Calculated properties

formula & symmetry & functional & result \\
\hline
Ag24CuP23S24 & Cm & DFT (r2SCAN) & cell volume per atom 20.8 Å³/atom \\
TlDy6S4 & C2/m & DFT (r2SCAN) & crystal density 8.26 g/cm^3; energy above the convex hull of competing phases 92 meV/atom; DOS at the Fermi level 0.35 per eV per atom \\